Simulation summary

Calculations on NbMgCaN3 [C2, No. 5] with r²SCAN (remark: doubtful: the cell and its end members may not have kept one structure) yield an energy of mixing from Ca2NbN3 and Mg2NbN3 in the C2/c structure of 76.37 meV/atom.